Simulation summary

According to DFT-PBEsol, an adsorbed 5-atom Pd cluster on hydroxylated monoclinic-phase HfO$_{2}$(-111) carrying 2.3 terminal and 2.3 bridging OH per nm² (minimum-energy configuration found, non-reacted with the surface) (remark: the same calculation in r2SCAN+rVV10 missed its lab check; may include a change of the surface itself; a cluster reacted with the surface in this method) has an energy to detach one atom as an isolated adatom of 0.56 eV.